Simulation summary

DFT-r2SCAN run on hexagonal Ti2NiZn3 (P6/mmm) finished: magnetization = 0.089 T, spin polarization at EF = 21 %
DFT-r2SCAN run on 6H-perovskite Ba3LuIr2O9 finished: magnetization = 0.051 T, spin polarization at EF = -48 %
DFT-r2SCAN run on MgNiPdZn (F-43m) finished: magnetization = 0.054 T, spin polarization at EF = -7 %
DFT-r2SCAN run on rhombohedral BaEu2(PO4)2 (R-3m) finished: magnetization = 0.94 T
r2SCAN+U run on monoclinic CsRb2CeCl6 (P21/c) finished: magnetization = 0.031 T
DFT-r2SCAN run on Cr2CoRu (Pmmm) finished: magnetization = 0.68 T, spin polarization at EF = 3 %
r2SCAN+U run on tetragonal VO2 (I4/m) finished: magnetization = 0.32 T
DFT-r2SCAN run on TiCo4Pt (F-43m) finished: magnetization = 1.01 T, spin polarization at EF = -58 %
DFT-r2SCAN run on orthorhombic BaSr2Ga (Cmcm) finished: magnetization = 0.065 T, spin polarization at EF = 29 %
r2SCAN+rVV10 run on C14H8CuF4N4O4 (P-1) finished: magnetization = 0.032 T
DFT-r2SCAN run on monoclinic KNa2RhF8 (P2/m) finished: magnetization = 0.041 T, spin polarization at EF = -79 %
DFT-r2SCAN run on Mg2Ru5SnSi2 (P4/mbm) finished: magnetization = 0.11 T, spin polarization at EF = -45 %
r2SCAN+U run on cubic Fr2NaNpCl6 (Fm-3m) finished: magnetization = 0.14 T
r2SCAN+rVV10 run on orthorhombic CsPtGa (Cmme) finished: magnetization = 0.019 T, spin polarization at EF = 8 %
DFT-r2SCAN run on orthorhombic ordered Cu2Br0.5Cl2.5 (Pmmn) finished: magnetization = 0.11 T
DFT-r2SCAN run on triclinic AgRhF6 (P-1) finished: magnetization = 0.22 T